First-principles data

At the DFT-r2SCAN level, a (010)-oriented surface of GeSi3C3Sn (Amm2) (10.3 Å film) shows an E_surf of 1.56 J/m².

At the DFT-PBEsol level, a (110)-oriented surface of SrAuAg (Pnma) (7.9 Å film) shows an E_surf of 0.90 J/m².

At the DFT-PBEsol level, a (110)-oriented surface of RuCo2GeSi2 (P4mm) (8.1 Å film) shows an E_surf of 1.17 J/m².

At the DFT-HSE06 level, a (001)-oriented surface of RhAsP (P2_1) (13.7 Å film) (remark: doubtful: it includes the strain energy of another functional's geometry) shows an E_surf of 1.26 J/m².

According to DFT-PBEsol, a (010)-oriented surface of MgTl2Cl4 (C2/m) (9.5 Å film) has an E_surf of 0.22 J/m².

At the DFT-PBEsol level, the (10-10) surface of Ag5Se (P-62m) (17.5 Å film) shows an E_surf of 0.82 J/m².

At the MACE-MPA-0 (machine-learned potential) level, a (11-20)-oriented surface of NiCo2Ge2 (P-6m2) (7.7 Å film) (remark: not the ground state) shows an E_surf of 1.38 J/m².

According to DFT-HSE06, the (10-10) surface of Fe2Si (P-62m) (11.1 Å film) (remark: doubtful: it includes the strain energy of another functional's geometry) has an E_surf of 1.83 J/m².